Simulation summary

Within HISS, Al1 Cl5 Y4 in C2/m, no. 12 is found to have a density of states within about 0.2 eV of the Fermi level of 0.178 states/eV per atom.
A neutral In vacancy (next to 4 Sb) in In2Al2AsSb3 in Pm (32-atom cell) was studied in OFR2, where its net spin moment of the cell equals 0.999 μB and its largest spin moment on one atom equals 0.166 μB.
Within HSEsol, the (010) surface of Ga2S2Te in Cc (13.9 Å film) is found to have a theoretical band gap of 1.8 eV.
The (101) surface of Ba3Mg2 in P4/mmm (4.2 Å film) was studied in HSE03, where its work function equals 2.6 eV.
Within HISS, the (101̄0) facet of F6 Pd1 Tl2 in P3̄m1, no. 164 (10.2 Å film) is found to have an ionization energy of 8.4 eV.
Mg1 N2 Zr1 in R3̄m, no. 166 was studied in PBEsol, where its shear modulus (Hill average) equals 131.5 GPa, its Young's modulus (Hill average) equals 320.1 GPa, its elastic constant C11 equals 437.8 GPa, its elastic constant C12 equals 100.2 GPa, its elastic constant C13 equals 71.87 GPa and its elastic constant C33 equals 348.0 GPa.
Within TASK, a freestanding sheet of Cl2 O2 Pb2 Sr1 in C2/m, no. 12 (2 layers) is found to have an electron affinity of 2.1 eV.
InGa4As4Sb in Cm was studied in HSE06, where its shortest distance between two atoms equals 2.454 Å.
Ir2 V1 W1 in P4/mmm, no. 123 was studied in PBEsol, where its density of states within about 0.4 eV of the Fermi level equals 0.797 states/eV per atom.
Ge2 Si1 Sr3 Zn3 in R32, no. 155 was studied in r2SCAN, where its density of states within about 0.4 eV of the Fermi level equals 0.303 states/eV per atom, its shear modulus (Hill average) equals 38.76 GPa, its Young's modulus (Hill average) equals 93.33 GPa, its energy of mixing from SrZnSi and SrZnGe in the P-6m2 structure equals -0.301 meV/atom, its Poisson's ratio (Hill average) equals 0.204 and its longitudinal speed of sound in a polycrystal equals 4.671 km/s.
A freestanding sheet of F2 Mn1 S6 in C2/m, no. 12 (1 layer) was studied in PBEsol+DMFT (remark: not the ground state), where its largest lasting moment of a d shell in the paramagnet equals 4.898 μB and its largest instantaneous moment of a d shell equals 4.909 μB.
Within PBEsol, a substitutional Cu impurity at the Ni site (Cu_Ni) in Ni4 Rh1 Sc1 in F4̄3m, no. 216 (1 in 16) is found to have a lattice constant a of 6.660 Å, a mean distance from the doped site to its 6 nearest neighbours of 2.371 Å and a change in volume per atom of 0.420 %.